DFT results

According to r²SCAN+rVV10, the reaction W-O + H2 → W-H + H-O of one molecule with one W-O bond in WO3 in non-crystalline form (at one 1.69 Å bond picked as typical, with the attacked W bonded to 5 O, and the leaving O to 1 W, at the transition state) (remark: a learned potential made the glass; its cells are open ones, with large voids; reducing the cations instead may be far more favourable; the attacked bond doesn't fully break) has an attacked-W Bader charge of 2.97 e, a Bader charge of the leaving oxygen of -0.93 e, a Bader charge on the attacking H atom of the molecule of -0.38 e and a Bader charge q(H) of the transferred atom of 0.46 e.